Computed values

DFT (r2SCAN) predicts that LiMo3N4 (P63/mmc) has a D_calc of 7.49 g/cm3, a signed distance to the hull of all other phases (positive above) of 50 meV atom⁻¹, a cohesive energy E_c of 5.38 eV/atom and a total density of states (TDOS) at E_F of 0.36 per eV per atom.
Boltzmann equation in r²SCAN+U+rVV10 gives MoOF3 (Cm) (remark: without scattering by spins) a smallest principal value of the r2SCAN+U+vdW lattice thermal conductivity tensor at room temperature of 1.34 W/m-K, a lattice thermal conductivity anisotropy κ_max/κ_min at room temperature (r2SCAN+U, BTE) of 4.71 and an average lattice thermal conductivity at room temperature from the Boltzmann transport equation with r2SCAN+U of 4.49 W/m-K.
DFT (r2SCAN) predicts that NbIn4S2 (P-3m1) (spin-orbit: if heavy) has an e-ph-limited resistivity at room temperature, minimised over current direction of 29.76 μΩ·cm, a ratio of the resistivity along the least conductive direction to that along the most conductive of 16.88, a phonon-limited resistivity at 77 K from the Ziman formula (r2SCAN, including any spin-orbit correction) of 9.25 μΩ·cm, a temperature coefficient of the phonon-limited resistivity at room temperature (r2SCAN, with any spin-orbit correction) of 0.348 % per K, a r2SCAN Drude scattering time τ of electrons at room temperature, including any SOC correction of 4.1 fs and a r2SCAN plasma energy including any spin-orbit correction of 5.22 eV.
r²SCAN+U predicts that Sc3VO6 (R-3) has a computed E_P at the smallest direct gap of 0.00 eV, a computed absorption onset relative to the band gap of 0.21 eV, a birefringence at 589 nm of 0.006 and a refractive index n (λ = 589 nm) of 2.20.
r²SCAN+rVV10 gives TaC (P63/mmc) a computed energy gap of 0.00 eV.
HSE06+D3 predicts that LiHg2GaS4 (I-42m) has a heat of formation of -0.72 eV/atom.
r²SCAN+rVV10 predicts that ordered Mg0.5Cd0.5As2 (F222) has a volume per atom of 24.4 Å³/atom.
DFT (r2SCAN) predicts that ordered In0.25Al0.75As (P-43m) has a computed minimum direct energy gap of 1.88 eV.
r²SCAN+U predicts that Hg2Ni3TeO8 (P4332) (temperature: 300) (remark: without scattering by spins) has a largest principal value of the r2SCAN+U BTE lattice thermal conductivity tensor at room temperature of 1.07 W/m-K, a r2SCAN+U BTE mean phonon thermal conductivity at room temperature neglecting phonon-isotope scattering of 1.08 W/m-K, a lattice thermal conductivity along the a axis at room temperature from the Boltzmann transport equation with r2SCAN+U of 1.07 W/m-K, a b-axis κ_L at room temperature from the phonon BTE with r2SCAN+U of 1.07 W/m-K and a c-axis lattice thermal conductivity at room temperature from the Boltzmann transport equation with r2SCAN+U of 1.07 W/m-K.
DFT (r2SCAN) predicts that Ga2Al3SeI9 (R-3) has a D_calc of 3.83 g/cm3, a signed distance to the hull of all other phases (positive above) of 12 meV atom⁻¹ and a cohesive energy E_c of 2.72 eV/atom.
DFT (r2SCAN) gives ScB3 (P6/mmm) an rms electron velocity at the Fermi level of 3.85 10⁵ m/s, a Drude plasma frequency for E ∥ a of 3.48 eV, an intraband plasma frequency for b-axis polarisation of 3.48 eV and a plasma energy along the c direction of 2.81 eV.
r²SCAN+rVV10 gives CdPtTe2Cl2 (P-3m1) a D_calc of 6.56 g/cm3, a signed distance to the hull of all other phases (positive above) of 29 meV atom⁻¹ and a cohesive energy E_c of 3.41 eV/atom.